Calculated properties

At the PBEsol level, MgZrIrIn (space group F-43m) shows a C44 of 97.48 GPa, a Poisson's ratio (Hill) of 0.335, a longitudinal acoustic velocity (polycrystalline average) of 4.612 km s⁻¹, an aggregate shear-wave velocity V_S of 2.297 km s⁻¹ and a Θ_D (elastic) of 295.0 K.
At the PBEsol level, KNiCl3 (space group Pm-3m) (on the lattice of KHgCl3) shows a C44 of 12.73 GPa, a largest on-site spin moment of 1.512 μB, a Poisson's ratio (Hill) of 0.168, a longitudinal acoustic velocity (polycrystalline average) of 2.259 km s⁻¹, an aggregate shear-wave velocity V_S of 1.427 km s⁻¹ and a Θ_D (elastic) of 153.0 K.
According to PET-OMat-S (machine-learned potential), tetragonal PtAg₆ (space group I4/mmm) has a C44 of 40.23 GPa, a Poisson's ratio (Hill) of 0.374, a longitudinal acoustic velocity (polycrystalline average) of 3.474 km s⁻¹, an aggregate shear-wave velocity V_S of 1.557 km s⁻¹ and a Θ_D (elastic) of 201.9 K.
At the SevenNet-l3i5 (machine-learned potential) level, tetragonal NbRu₅CoAl₅ (space group I4̄m2) shows a C44 of 68.51 GPa, a Poisson's ratio (Hill) of 0.353, a longitudinal acoustic velocity (polycrystalline average) of 6.205 km s⁻¹, an aggregate shear-wave velocity V_S of 2.958 km s⁻¹ and a Θ_D (elastic) of 412.3 K.
According to PET-OMAD-S (machine-learned potential), rhombohedral Pb₂MgSn₂S₅ (space group R3̄m) has a C44 of 46.08 GPa, a Poisson's ratio (Hill) of 0.295, a longitudinal acoustic velocity (polycrystalline average) of 4.010 km s⁻¹, an aggregate shear-wave velocity V_S of 2.160 km s⁻¹ and a Θ_D (elastic) of 251.7 K.
According to PET-OMat-S (machine-learned potential), trigonal WTiSi₃C₅ (space group P3m1) has a C44 of 53.81 GPa, a Poisson's ratio (Hill) of 0.308, a longitudinal acoustic velocity (polycrystalline average) of 7.431 km s⁻¹, an aggregate shear-wave velocity V_S of 3.912 km s⁻¹ and a Θ_D (elastic) of 576.0 K.
At the MACE-MPA-0 (machine-learned potential) level, gamma-MoC (space group P6̄m2) shows a C44 of 111.2 GPa, a Poisson's ratio (Hill) of 0.324, a longitudinal acoustic velocity (polycrystalline average) of 8.021 km s⁻¹, an aggregate shear-wave velocity V_S of 4.096 km s⁻¹ and a Θ_D (elastic) of 628.4 K. As measured, MoC (hexagonal) has a Poisson's ratio of 0.204. As measured, MoC (phase not stated) has a Debye temperature of 620 K.
According to SevenNet-l3i5 (machine-learned potential), IrCu8 (space group I4/mmm) has a C44 of 68.08 GPa, a Poisson's ratio (Hill) of 0.384, a longitudinal acoustic velocity (polycrystalline average) of 4.559 km s⁻¹, an aggregate shear-wave velocity V_S of 1.981 km s⁻¹ and a Θ_D (elastic) of 288.8 K.
At the SevenNet-l3i5 (machine-learned potential) level, MgSc2Zr (space group P4/mmm) (remark: doubtful: it relaxed to a cell whose proportions differ from the given one's by over 8%) shows a C44 of 21.81 GPa, a Poisson's ratio (Hill) of 0.333, a longitudinal acoustic velocity (polycrystalline average) of 4.388 km s⁻¹, an aggregate shear-wave velocity V_S of 2.197 km s⁻¹ and a Θ_D (elastic) of 251.6 K.
At the PET-OMat-S (machine-learned potential) level, rhombohedral ordered Sc₀.₂₅Al₀.₇₅N (space group R3m) shows a C44 of 57.91 GPa and a Poisson's ratio (Hill) of 0.282.
At the PET-OMat-S (machine-learned potential) level, ScTiMn2Cu8Ga4 (space group I4/mmm) shows a C44 of 79.68 GPa and a Poisson's ratio (Hill) of 0.352.
According to rigid-ion Morse (force field), tetragonal Mg₇NiO₈ (space group P4/mmm) has a C44 of 106.6 GPa, a Poisson's ratio (Hill) of 0.250, a longitudinal acoustic velocity (polycrystalline average) of 8.910 km s⁻¹, an aggregate shear-wave velocity V_S of 5.142 km s⁻¹ and a Θ_D (elastic) of 803.0 K.